Calculated properties

## 4H-SiC, N_i–F_C, 4H polytype, charge +1, spin 1/2, on the hexagonal site of C, about Cs symmetry, nucleus: F with 1 Si at 1.62 Å, part of the defect, 1.96 Å from the atom with the most spin
DFT-HSE06 results
remark: a lower, rearranged state exists; in a test radical the isotropic part was over 25% off the all-electron value
isotropic ¹⁹F hyperfine coupling constant: 548 MHz
axial component b of the fluorine-19 hyperfine interaction (A∥ = a_iso + 2b): 171 MHz